Computed values

Neutral Au on the Mg site in Zn₂Au₄ScMg in R3̄m (32-atom cell, μ_i = μ_i(pure element)) was studied in optB88-vdW (remark: doubtful: it includes the strain energy of another functional's geometry), where its ΔE_f equals 1.63 eV.